Computed values

ZnMgLa2S5 in Cmc2_1; DFT-r2SCAN; shear modulus of elasticity 40.1 GPa; tensile modulus 102 GPa; Poisson's coefficient ν 0.28; crystallographic density Dx 4.53 g cm⁻³; bulk modulus (K) 76.1 GPa; A^U 0.13
PdCoY3 in P2_1/m; DFT-r2SCAN; elastic tensor component C44 27.4 GPa; elastic tensor component C55 24.2 GPa; elastic tensor component C66 27.3 GPa; elastic tensor component C15 3.0 GPa; elastic tensor component C25 -3.4 GPa; elastic tensor component C35 0.2 GPa
RaSr2Se3 in P-3m1; r2SCAN with spin–orbit coupling; VB split-off energy 0.44 eV; SOC-induced valence-band spin splitting 0.00 meV; valence-band spin-splitting coefficient α 0.00 eV Å; spin splitting of the conduction band 0.00 meV; SOC-induced spin-splitting parameter α (conduction band) 0.00 eV Å
IrRhMo2 in Pmm2; DFT-r2SCAN; imaginary part of the dielectric constant due to interband transitions at 0.5 eV 38; imaginary part of the dielectric constant due to interband transitions at 0.75 eV 29; imaginary part of the dielectric constant due to interband transitions at 1 eV 28; imaginary part of the dielectric constant due to interband transitions at 1.25 eV 29; imaginary part of the dielectric constant due to interband transitions at 1.5 eV 34; imaginary part of the dielectric constant due to interband transitions at 2 eV 31
MnSb2F12 in P-1; DFT-HSE06; calculated band gap Eg 4.6 eV
AuAg6Sb in P-1; DFT-r2SCAN; optical absorption per unit volume of a small spherical particle in water between 400 and 700 nm 17 μm²/μm³; optical absorption per unit volume of a small spherical particle in water between 700 and 1350 nm 4.0 μm²/μm³
Al8Fe4Y in I4/mmm; DFT-r2SCAN; formation energy -0.4 eV atom⁻¹
Al3RuNb2 in P6_3/mmc; DFT-r2SCAN; imaginary part of the dielectric constant due to interband transitions at 3 eV 19; imaginary part of the dielectric constant due to interband transitions at 5 eV 7.9